Task: estimate the DFT (r2SCAN) result for an O atom (bonded to 2 Ga and 1 Zn; 2.85 Å from the defect) at interstitial H (charge +1; as a hydroxyl; nearest metals In at 2.4 Å, Zn at 2.5 Å, Zn at 2.6 Å, In at 2.6 Å and Ga at 2.7 Å) in am-InGaZnO4 (remark: such values missed their lab check; a learned potential made the glass).
Answer: nuclear quadrupole coupling constant C_Q of ¹⁷O 5.28 MHz and quadrupole asymmetry parameter η 0.80

Task: estimate the r2SCAN on HSE06 geometries result for an As dopant on an O site in beta-Ga2O3 (charge +2, spin 1/2, on the O site with 3 Ga at a mean 1.91 Å, about C1 symmetry, nucleus: O with 4 Ga at 1.89 to 2.14 Å, 3.03 Å from the atom with the most spin) (remark: this charge is never the stable one).
Answer: ¹⁷O nuclear quadrupole coupling e²Qq/h -2.58 MHz and N↑ − N↓ in the atom's Voronoi cell 0.037 electrons

Task: estimate the LC-ωPBE-D3(BJ)/SMD//B3LYP-D4 result for Si-O scission by HF with HOAc (aqueous, SiO2 modeled as the cluster Si(OH)2F-OSiH3) (3 further explicit waters, etchant at 1 mol/L, its parts already together, associative path) (remark: this method missed its lab check).
Answer: Gibbs free energy of the product complex relative to the separated reactants at 25 °C 20.9 kJ mol⁻¹

Task: estimate the DFT (PBEsol) result for the band of the antisymmetric C-H stretch of CH3 bonded to Si (6 modes per cell) at the reacting site after the step N-H* + SiMe3Cl → N-SiMe3* + HCl on β-Si3N4(0001) with NH2 and NH coverages of 6.0 and 6.0 nm⁻² (1.5 nm² cell) (remark: not checked against measurements; the product may have lower forms; rough, from few k-points).
Answer: infrared intensity per cell, sum of the two in-plane polarizations 43 km/mol

Q: What does r2SCAN-D4//ωB97X-D3(BJ) give for the gas-phase dissociative ionization e⁻ + V(O)Me2 → V(O)Me + CH3⁺ + 2 e⁻ (remark: not checked against measurements)?
A: The thermodynamic threshold (T = 0 K) is 12.73 eV.

Q: What does optB88-vdW//r2SCAN+rVV10 give for the reaction [CH3O]* + Ru(EtCp)2 → EtCp* + [CH3O]Ru(EtCp)* (Ru(EtCp)2 = bis(ethylcyclopentadienyl)ruthenium) at a full inhibitor layer of trimethoxy(phenyl)silane (bound by SiPh(OMe)3 → SiC8H11O2* + CH3O*; 1.1 per nm²), less one molecule per cell, on TiN(100) (clean surface) (1.78 nm² cell) (remark: not checked against measurements; an unconfirmed saddle; its electronic state is in doubt)?
A: The transition-state level, with the zero of energy at the separated reactants is 1.40 eV and the activation energy from the adsorbed state is 2.76 eV.

Task: estimate the DFT (r2SCAN) result for cubic Ir (Fm-3m, no. 225) (in tension along [111], other stresses relaxed) (remark: past the first instability in r2SCAN).
Answer: energy relative to the unstrained structure at 10% tensile strain 223.9 meV per atom, energy relative to the unstrained structure at 12.5% tensile strain 323.4 meV per atom, energy relative to the unstrained structure at 15% tensile strain 427.9 meV per atom, energy relative to the unstrained structure at 17.5% tensile strain 533.9 meV per atom, energy relative to the unstrained structure at 20% tensile strain 639.2 meV per atom and energy relative to the unstrained structure at 22.5% tensile strain 741.8 meV per atom

Q: What does r2SCAN+rVV10 give for wurtzite GaN with Lu on 50% of the cation sites (stress-free, one quasi-random Ga24Lu24N48 cell, uniform polarization reversal through the layered hexagonal structure)?
A: The volume per cation at the transition state is 26.50 Å³, the c/a ratio at the transition state is 1.299 and the calculated band gap (at the transition state) is 1.44 eV.

Q: What does r2SCAN+rVV10 on rescaled rev-vdW-DF2 geometries give for Ru/Si-terminated RuSi(110) (CsCl structure) with one Si atom at a depth of 2.1 Å replaced by Ge (remark: the same calculation in rev-vdW-DF2 missed its lab check on pure metals)?
A: The substitutional energy of Ge at the Si site (μ_Ge and μ_Si from the pure solids) is 1.07 eV and the segregation energy relative to the equivalent site 4.2 Å below the surface (negative if this site is favored) is 0.07 eV.

Task: estimate the r2SCAN + SOC + a Boltzmann size-effect model result for L12-ordered Au3Cu (averaged over orientations, single crystal with fully diffuse surfaces) (remark: not checked against measurements; its bulk resistivity comes from a calculation that missed its lab check).
Answer: electrical resistivity as a 5 nm thin film at 295 K 16.3 micro-ohm cm, electrical resistivity as a 10 nm thin film at 295 K 11.6 micro-ohm cm, electrical resistivity as a 20 nm thin film at 295 K 8.90 micro-ohm cm and electrical resistivity as a 50 nm thin film at 295 K 7.19 micro-ohm cm

Task: estimate the DFT (r2SCAN) result for a defect pair of a N vacancy defect and a H interstitial defect in hexagonal BN (at the measured lattice, charge -1, C1 but nearly Cs symmetry, local vibrational mode: the only one, mainly a stretch of B-H).
Answer: harmonic wavenumber ν̃ 2767 cm-1, harmonic frequency with the defect's H replaced by D 2042 cm-1 and harmonic frequency with ¹⁰B replacing one ¹¹B atom 1.17 Å from the defect's H 2778 cm-1

Q: What does HSE06 ΔSCF on r2SCAN+rVV10 geometries give for a C atom (in C4F5; bonded to 2 C) of reacted hexafluorobutadiene (split into C4F5 (on Hf and O) and F (on Hf)) on bare monoclinic HfO2(-111) (coverage 0.76 per nm²) (remark: its lab check passed, but had no case like this; other products may be lower)?
A: The EB(C 1s) (adsorbate-free surface E_vac = 0, calibrated to one experimental line) is 290.56 eV.

Q: What does PBEsol on r2SCAN+rVV10 geometries give for wurtzite ZnO with Mg replacing Zn at the 180° domain wall on (10-10) (the zigzag inversion boundary IDB*, charge 0, one defect per 101 Å² of wall, wall moving held flat) (remark: not checked against measurements)?
A: The barrier to the wall stepping through the defect in the more favorable direction is 1.476 eV, the energy barrier for the domain wall to step through the defect in the harder direction is 1.482 eV, the largest overall uphill energy for the domain wall to get past the defect, easier of the two directions is 1.476 eV, the Ea for domain-wall motion past the defect (overall, hard direction) is 1.482 eV and the intrinsic domain-wall motion barrier (no defect) for the same wall area is 1.460 eV.

Q: What does hybrid DFT (HSE06) give for a Bi dopant on a Si site in sinoite (N2OSi2)?
A: The r_min(Bi–N), charge state q = -3 is 2.19 Å, the magnitude of the Bi displacement from its lattice site for defect charge -3 is 1.50 Å, the r_min(Bi–O), charge state q = -4 is 2.48 Å and the magnitude of the Bi displacement from its lattice site for defect charge -4 is 1.49 Å.

Task: estimate the RPBE//rev-vdW-DF2 result for the reaction Ru(tmm)* → Ru* + tmm* on Ru(10-11) (tmm: trimethylenemethane) (remark: an earlier saddle may be higher).
Answer: forward activation barrier from the adsorbed reactant 0.37 eV

Q: What does r2SCAN+rVV10 give for the reaction Si-N + H2 → Si-H + H-N of one molecule with one Si-N bond in hydrogenated silicon-rich silicon nitride (SRN, a-SiN:H, H atomic fraction 13%) represented by Si52N56H16 (at one 1.79 Å bond picked for a low transition state, with the attacked Si bonded to 2 N and 2 Si, and the leaving N to 3 Si at angles of 112° and 115° to the bond, in the product) (remark: the glass is a bond-switching model; the attacked bond doesn't fully break)?
A: The attacked-Si Bader charge is 1.82 e, the AIM charge on the departing nitrogen atom is -2.00 e, the atoms-in-molecules (AIM) net charge of the molecule's attacking hydrogen is -0.63 e and the Bader charge on the transferred H atom is 0.44 e.

Task: estimate the B3LYP-D4/C-PCM result for the first transition state encountered when aqueous F⁻ breaks the Zr-O bond of Zr(OH)3-OZr(OH)3 (a cluster representing ZrO2) (3 further explicit waters, etchant at 1 mol/L, a path on which the metal first binds the new group; at this point: Zr-F forms).
Answer: Zr-O bond distance (bond to the leaving group) 2.147 Å, magnitude of the unstable-mode frequency 102 cm-1, length of the forming Zr–F bond 3.163 Å and bond angle between the attacking and departing groups 79 °

Task: estimate the optB88-vdW//r2SCAN+rVV10 result for the reaction [C5H7O2]* + Hf(OtBu)4 → OtBu* + [C5H7O2]Hf(OtBu)3* (Hf(OtBu)4 = tetrakis(tert-butoxo)hafnium) at a full inhibitor layer of acetylacetone (enol) (bound by Hacac → C5H7O2* + ½ H2; 2.7 per nm²) on clean Cu(111) (1.48 nm² cell) (remark: not checked against measurements; a product has no bond to the surface, and might desorb).
Answer: reaction energy before product desorption, relative to the separated reactants -1.97 eV

Task: estimate the RPBE//r2SCAN+rVV10 result for O-covered Al(100) at a coverage of 6.3 O atoms/nm², starting from the clean surface (1.27 nm² cell) (remark: a rebuilt layer, which a real surface needn't reach; r2SCAN+rVV10 missed its lab check on level shifts).
Answer: electronic work function 3.81 eV and work function change relative to the unmodified surface -0.43 eV

Task: estimate the ωB97M-V//ωB97X-D3(BJ) result for gaseous TaOBr (name: bromooxotantalum).
Answer: contribution of tantalum 6s atomic orbitals to the molecular orbital holding the excess electron in the relaxed anion 66 %, contribution of tantalum 5d atomic orbitals to the molecular orbital holding the excess electron in the relaxed anion 22 %, weight of the relaxed anion's excess-electron orbital outside the span of the occupied free-atom shells 7 % and RMS radius of the excess-electron orbital in the relaxed anion 2.1 Å

Q: What does DFT (LDA) give for a superlattice of alternating (110) layers of rock-salt SrO and BaO (2 and 2 cation planes in turn, stress-free, space group Pmmn, pseudocubic axes a ≤ b, single domain at 0 K and fixed strain) (remark: not checked against measurements)?
A: The Tr(ε_static)/3 is 41.0, the out-of-plane static relative permittivity is 32.2, the εs along a is 42.5, the total (electronic + ionic) dielectric constant along b is 42.5 and the static permittivity εc is 37.9.

Q: What does r2SCAN+rVV10 give for P42/nmc tetragonal HfO2, Y on 6.25% of cation sites, compensating O vacancies on 1.56% of O sites (clamped to the polar phase's (111) plane at +2% biaxial strain, in its own lowest orientation, one quasi-random Hf30Y2O63 cell) (remark: not checked against measurements; the tetragonal cell is distorted, and is tetragonal only on average)?
A: The mean high-frequency relative permittivity is 4.65.

Q: What does hybrid DFT (HSE06) give for a Fe dopant on an In site in c-In2O3 (charge +1, spin 2, on the In site with 6 O at a mean 2.19 Å, about C2 symmetry, nucleus: In with 6 O at 2.16 to 2.32 Å, 3.81 Å from the atom with the most spin, mean of 2 alike)?
A: The NQCC of ¹¹⁵In is 187 MHz, the η is 0.47, the N↑ − N↓ in the atom's Voronoi cell is 0.003 electrons, the s-orbital spin population in the atom's PAW sphere is 0.002 electrons and the PAW-sphere p spin population of the atom is 0.002 electrons.

Task: estimate the r2SCAN on HSE06 geometries result for an As dopant on a Zr site in monoclinic O2Zr (P2_1/c, no. 14) (charge 0, spin 1/2, about C1 symmetry, nucleus: As with 4 O at 1.78 to 2.15 Å, part of the defect and with the most spin) (remark: this charge is never the stable one).
Answer: CQ(⁷⁵As) -82.7 MHz and N↑ − N↓ in the atom's Voronoi cell 0.339 electrons

Q: What does RPBE give for Cu migration by the vacancy mechanism in Nb (Im-3m) (path: the lowest for long-range travel, on Nb's site, paired with a vacancy of Nb) (remark: an unconfirmed saddle)?
A: The migration energy barrier is 0.86 eV.

Task: estimate the transition-state theory on rev-vdW-DF2//r2SCAN+rVV10 result for the reaction C4H7O* + H2 → butanal + H* at a full inhibitor layer of butanal (bound by butanal → C4H7O* + ½ H2; 5.9 per nm²) on clean Mo(110) (1.54 nm² cell, gas at 10 Pa) (remark: r2SCAN+rVV10 missed its lab check on layers' densities and losses; a lower path may exist; the loss may only thin the layer; the reference surface relaxed to a lower form; the saddle may be that of another motion).
Answer: log10 of the net rate per site in s⁻¹ at 150 °C, ignoring competing reactions -7.8, log10 of the net rate per site in s⁻¹ at 250 °C, ignoring competing reactions -5.6, log10 of the net rate per site in s⁻¹ at 350 °C, ignoring competing reactions -4.1 and log10 of the net rate per site in s⁻¹ at 450 °C, ignoring competing reactions -3.0

Task: estimate the rev-vdW-DF2//r2SCAN+rVV10 result for the reaction Si (adatom) + In (top layer) → Si (top layer) + In (adatom) (incorporation of an adatom) on clean InN(10-10) (1.61 nm² cell) (remark: not checked against measurements; its electronic state is in doubt).
Answer: incorporation energy ΔE (exothermic negative) -2.92 eV

Q: What does HSE06 ΔSCF on r2SCAN+rVV10 geometries give for a Cl atom (bonded to Si; accepting an H bond from O; one of 2 alike) of intact adsorbed SiCl2 on SiO2 (amorphous, 4.1 surface OH per nm²) (coverage 0.69 per nm²) (remark: its lab check passed, but had no case like this; one small patch, and a learned potential made the glass; the surface is metastable, as it has a lower form; at best metastable, as a reacted form is lower)?
A: The EB(Cl 2p3/2) (adsorbate-free surface E_vac = 0, calibrated to one experimental line) is 204.80 eV.

Task: estimate the transition-state theory on rev-vdW-DF2//r2SCAN+rVV10 result for the reaction [C2H5S]* + HfCl4 → Cl* + [C2H5S]HfCl3 at a full inhibitor layer of diethyl disulfide (bound by Et2S2 → 2 C2H5S*; 2.7 per nm²) on clean W(110) (1.48 nm² cell, gas at 10 Pa) (remark: not checked against measurements; from a constrained structure, not a true saddle; with estimated vibrations).
Answer: log10 of the net rate per site in s⁻¹ at 150 °C, ignoring competing reactions -5.5, log10 of the net rate per site in s⁻¹ at 250 °C, ignoring competing reactions -4.1 and log10 of the net rate per site in s⁻¹ at 350 °C, ignoring competing reactions -3.5

Q: What does HISS give for one F atom replacing one O atom in amorphous In-Ga-Zn oxide (In:Ga:Zn atomic ratio 1:3:6) (at an O site originally bonded to Ga at 1.79 Å, Zn at 1.90 Å, Zn at 2.00 Å) (remark: a learned potential made the glass; not checked against measurements; one site in one model; a lower form of another sort isn't counted)?
A: The reaction energy for filling the oxygen vacancy with ½F2 (charge state 0 → +1, Fermi level at the CBM, negative if favorable) is -3.59 eV and the reaction energy for filling the oxygen vacancy with ½F2 (charge state +2 → +1, Fermi level at the CBM, negative if favorable) is -4.01 eV.

Task: estimate the DFT (r2SCAN) result for B trapped at a vacancy of Si in NiSi (Pnma) (B next to 6 Ni and 2 Si).
Answer: Bader charge on B -0.13 e and boron atomic volume V from Bader partitioning 9.2 Å³

Task: estimate the scalar-relativistic PBE0 result for the isolated neutral Br–Ag diatomic system (lowest electronic state found, classical scattering by the repulsive part of the potential, by centre-of-mass energy) (remark: not checked against measurements).
Answer: momentum-transport cross section for collisions at 100 eV 4.57 Å², momentum-transport cross section for collisions at 300 eV 2.98 Å², momentum-transport cross section for collisions at 1000 eV 1.68 Å² and momentum-transport cross section for collisions at 3000 eV 0.875 Å²